DFT results

crystal  symmetry  system  theory  remark  result
CaCoF7Sr  Pnma  300 K  r2SCAN+U  -  median free path ℓ of the phonons that carry heat 1.7 nm; median group velocity of heat-carrying phonons 1.8 km s⁻¹; median phonon lifetime (heat-carrying modes) 0.88 ps
NZr2  I4_1/amd  -  r2SCAN  -  ħω_ph at 50% of cumulative ρ(77 K) 15 meV
Mg3O7Ti2  Cmc2_1  300 K  r2SCAN  -  cubic anharmonicity of the forces at classical thermal amplitudes as a percentage of the harmonic term 14; percentage contribution of four-phonon processes to the scattering of heat-carrying phonons 11; percentage contribution of tunneling to thermal conductivity 28
Ga2SSe3Zn  P1  300 K  r2SCAN  -  phonon frequency below which 50% of the heat is carried for a grain size of 100 nm 53 1/cm; phonon frequency below which 90% of the heat is carried for a grain size of 100 nm 91 1/cm
GaH8LiN4  P2_1  -  r2SCAN+rVV10  -  formation energy from the elements -0.48 eV atom⁻¹
Ni2O4Zn  I4_1/a  -  r2SCAN+U  -  Ni–O nearest-neighbor distance 1.89 Å; Zn–O nearest-neighbor distance 1.95 Å
CdMg2Te3  Cc  -  r2SCAN+rVV10  -  formation energy from the elements -0.86 eV atom⁻¹
Ag2STe3Y2  Cm  -  r2SCAN+rVV10 and r2SCAN  signs depend on the cell's orientation  d11 3.8 pC/N; d12 0.6 pC/N; d13 -3.5 pC/N; d15 -4.6 pC/N; d24 -4.4 pC/N; d26 -6.2 pC/N
Mg4N4Ti  P-1  -  r2SCAN  -  ε_s 12.3
AgPt2S4  P2/m  -  r2SCAN+SOC  The undoped crystal's own electrons and holes change the coefficient by 10 μV/K or more up to 10¹⁸ per cm³ at 600 K and up to 10¹⁹ at 900 K, and the second set's often at heavier doping and lower temperature too. Those values, of which some even have their sign reversed, hang on the gap, and on giving electrons and holes the same relaxation time. r2SCAN usually makes a gap too narrow. HSE06 gives these bands a gap of 1.12 eV  thermoelectric power of the undoped crystal along its least conducting principal axis at 300 K -390 uV/K; thermoelectric power of the undoped crystal along its least conducting principal axis at 600 K -177 uV/K; thermoelectric power of the undoped crystal along its least conducting principal axis at 900 K -8 uV/K
α-copper pyrophosphate  C2/c  -  r2SCAN and HSE06  -  ε_s 7.0
manganese thiochromite (MnCr2S4)  C2/m  300 K  r2SCAN  -  cubic anharmonicity of the forces at classical thermal amplitudes as a percentage of the harmonic term 17; percentage contribution of four-phonon processes to the scattering of heat-carrying phonons 7; percentage contribution of tunneling to thermal conductivity 3